Simulation summary

Calculations on the recoil ejection of OH from the surface of bare amorphous HfO₂ plus 0.8 HBr/nm² (T = 0 K, supercell area 1.19 nm², outward normal recoil of the whole OH species, with its O atom 1.17 Å deeper than the topmost atom and 2 O–Hf bonds to the surface) with r2SCAN molecular dynamics (remark: not checked against measurements; a learned potential made the glass) yield an outward kinetic energy left to the OH once it has escaped (estimated after a recoil of 8.44 eV) of 0.11 eV and an outward kinetic energy left to the OH once it has escaped (estimated after a recoil of 9.455 eV) of 1.58 eV.